Ba3Pd3Zn3GaSi2 (Cm) / DFT-HSE06 / DOS within ~0.4 eV of EF: 0.406 states/eV per atom
BaMg2AuAg (Fmm2) / DFT-r2SCAN / DOS within ~0.4 eV of EF: 0.504 states/eV per atom